Crystal  Space group  Case  Theory  Remark  Result
zinc-blende MoN  -  -  PW91  -  density of states within about 0.2 eV of the Fermi level 1.041 states/eV per atom; mean Fermi velocity 3.829 10⁵ m/s
Sn₂Au₃Ag₃  No. 6  with the lattice vectors of Ag₃Cu₃Sn₂  LDA  -  density of states within about 0.2 eV of the Fermi level 0.236 states/eV per atom
Ti₃ZrSi₂Ge₂  No. 6  under 12 GPa pressure  LDA  -  density of states within about 0.2 eV of the Fermi level 0.370 states/eV per atom
V₂N  No. 141  -  GGA-PBEsol  -  density of states within about 0.2 eV of the Fermi level 0.877 states/eV per atom
CdZn9  Amm2  -0.75% biaxial strain in the (001) plane  WC  doubtful: the k-mesh, or the interpolation on it, may be too coarse  density of states within about 0.2 eV of the Fermi level 0.221 states/eV per atom
AgCo  No. 166  -  GGA-PBEsol  -  density of states within about 0.2 eV of the Fermi level 1.119 states/eV per atom; mean Fermi velocity 3.210 10⁵ m/s; spin polarisation near the Fermi level -74.34 %; largest spin moment on one atom 1.736 μB
AlInZr₄N₂  No. 187  biaxial ε∥ = -1%, (0001) plane  GGA-PBEsol  -  density of states within about 0.2 eV of the Fermi level 0.382 states/eV per atom; energy relative to the unstrained cell 2.770 meV/atom; mean in-plane stress, positive in tension -2.701 GPa
In₂SnTe₄  -  sheet  r²SCAN+SOC  -  density of states within about 0.2 eV of the Fermi level 0.221 states/eV per atom
Fe3PdNi2  C2/m  +2% biaxial strain in the (001) plane, other dimensions held  WC  -  density of states within about 0.2 eV of the Fermi level 0.839 states/eV per atom; spin polarisation near the Fermi level -63.37 %; largest spin moment on one atom 2.871 μB
Pd₂GeSi  No. 31  +3% [010] uniaxial strain  WC  -  density of states within about 0.2 eV of the Fermi level 0.253 states/eV per atom
Pt2Si  P-62m  +3% uniaxial strain along [1-100]  LDA+SOC  -  density of states within about 0.2 eV of the Fermi level 0.202 states/eV per atom
Ni₆FeMn  No. 123  -  GGA-PBE  -  density of states within about 0.2 eV of the Fermi level 0.741 states/eV per atom; spin polarisation near the Fermi level -39.29 %; largest spin moment on one atom 3.374 μB